Calculated properties

With LDA (VWN), we obtain for Al6RhRuNb4 (No. 164) (remark: doubtful: it includes the strain energy of another functional's geometry) an energy of mixing from Nb2RhAl3 and Nb2RuAl3 in the P63/mmc structure of -3.802 meV/atom.